Calculated properties

compound  space group  case  functional  average DOS within approximately ±0.2 eV of the Fermi level [states/eV per atom]  E(ε) − E(0) [meV atom⁻¹]  uniaxial stress (tension positive) [GPa]
Sn2GaAu2  Cmc21  -2.4% axial strain in the [010] direction  HSE12s  0.222  2.745  -1.519